{"compound": "ferroelectric orthorhombic HfO2", "system": "W_Hf, net spin 0 μB at charge -4 and 1 μB at charge -5", "method": "DD-r²SCAN", "remark": "one charge is never the lowest (negative U); an unsure charge correction; such barriers missed their lab check, and real ones can be far lower", "classical capture barrier from the configuration-coordinate curves (electron capture at charge -4) [eV]": 0.03, "Marcus capture barrier (electron capture at charge -4) [eV]": 0.03}
{"compound": "anatase TiO2", "space_group": "I41/amd", "system": "Zn on Ti's site, net spin 1 μB at charge +1 and 0 μB at charge 0", "method": "DD-r²SCAN", "remark": "the same atoms are lower as another defect; the host also self-traps holes; from an extrapolated curve; such barriers missed their lab check, and real ones can be far lower", "classical capture barrier from the configuration-coordinate curves (hole capture at charge 0) [eV]": 0.01, "Marcus capture barrier (hole capture at charge 0) [eV]": 0.02}
{"compound": "beta-Ga2O3", "space_group": "C2/m", "system": "Hf on Ga's site next to a vacancy of O, on the Ga site with 6 O neighbours at a mean 2.00 Å and the O site with 4 Ga neighbours at a mean 2.01 Å, net spin 1 μB at charge +2 and 0 μB at charge +1, in a metastable form at charge +2 and +1", "method": "HISS", "remark": "one charge is never the lowest (negative U); the pair isn't bound at some charges; the host also self-traps holes; such barriers missed their lab check, and real ones can be far lower", "classical capture barrier from the configuration-coordinate curves (hole capture at charge +1) [eV]": 0.61, "Marcus capture barrier (hole capture at charge +1) [eV]": 0.49}